Calculated properties

HSE06 (partly with r²SCAN force constants) + T-matrix and Boltzmann transport gives Cl incorporated on the C sublattice in 4H-SiC (4H phase, 1×10²⁰ cm⁻³ defects on C h sites, charge state -1, without free-carrier scattering, orientationally averaged) (remark: the same calculation in r2SCAN missed its lab check on dopants that give free carriers; the defect's scattering is probably a little low; from a small supercell, whose images affect the defect strongly) a lattice thermal conductivity at room temperature with defect scattering from force-constant changes only of 256 W/m·K.